TaN(001)/a-HfO₂/TaN(001) (+4.8 O/nm²), Ta atom (bonded to 2 O at 2.01 to 2.02 Å and 4 N at 2.11 to 2.38 Å; bonded to the added O; in the electrode's outer plane) at interstitial O (1.9 Å into the amorphous HfO2 from the electrode's outer plane) in a stack by PBEsol ΔSCF on r2SCAN geometries (remark: atoms' shifts narrowly missed their lab check; one small model of the interface; the stack has a lower, rebuilt form; includes a wider rearrangement of the stack) → XPS binding-energy shift of Ta 4f from the same atom's defect-free value -0.11 eV, initial-state part of the defect-induced Ta 4f BE shift (same atom, with vs. without the defect) -0.12 eV, core-hole screening contribution to the Ta 4f shift with respect to the same atom in the absence of the defect 0.01 eV